Computed values

Q: What does HISS give for H at a regular As–As bond near the interface of Al2O3 on In0.5Ga0.5As(001) with an As-terminated surface (1.2 Å from interface 2 on the In0.5Ga0.5As side, bottom As-terminated In0.5Ga0.5As(001) surface in contact with Al2O3) (remark: one site in one model; a lower state of another sort isn't counted; includes a wider rearrangement of the stack; not checked against measurements)?
A: The E_b(H) at constant q = 0 (vs. free H atom, E_b > 0 means bound) is 2.15 eV and the H binding energy relative to the gas-phase atom (positive when bound, electron chemical potential at the In0.5Ga0.5As CBM) is 2.50 eV.

Task: estimate the r2SCAN-D4//ωB97X-D3(BJ) result for the gas-phase silylation Ir(hfac)(CO)2 + Si2H6 → Ir(SiH3)(CO)2 + SiH3OC(CF3)(CHC(CF3)(O)) (hfac: hexafluoroacetylacetonate) (remark: not checked against measurements).
Answer: enthalpy change at 298 K from the separated reactants to the singlet activated complex of step 1 of 2 68.9 kJ/mol